{"formula": "amorphous In-Ga-Zn oxide (In:Ga:Zn = 1:1:2)", "case": "O atom (bonded to 2 In and 1 Zn; 3.00 Å from the defect) at an O vacancy holding one H (charge -1; as H on metal; the missing O was bonded to 1 In and 2 Zn; nearest metals Zn at 1.6 Å, Zn at 1.9 Å, In at 2.0 Å, Zn at 3.0 Å and Zn at 3.1 Å)", "xc": "LAK on r2SCAN geometries", "remark": "such values missed their lab check; a learned potential made the glass; it may ionize in a larger cell; metals trap two of the electrons, and in HSE06 such forms are almost never as stable as charge +1", "¹⁷O quadrupole coupling C_Q (eQV_zz/h) [MHz]": 4.53}